Simulation summary

Formula	Symmetry	Case	Functional	Volume [Å³ per atom]
KGaSiS4	I-4	I-4 order with 100% unlike pairs	SevenNet-l3i5 (machine-learned potential)	26